Crystal, Space group, Method, Remark, Energy relative to the composition-weighted average of Na2LaReN4 and Na2LaTcN4 in their I-4 forms [meV atom⁻¹]
Na4La2TcReN8, C2, hybrid DFT (HSE06), doubtful: it includes the strain energy of another functional's geometry, 0.066